Calculated properties

compound; system; method; integrated spin magnetization in the atom's Voronoi volume [electrons]; integrated p spin density inside the atomic PAW sphere [electrons]
diamond cubic Si; Rh_i defect, charge +1, spin 1, about Td symmetry, nucleus: Si with 4 Si at 2.35 Å, 5.93 Å from the atom with the most spin, mean of 12 alike; HSE06; 0.004; 0.002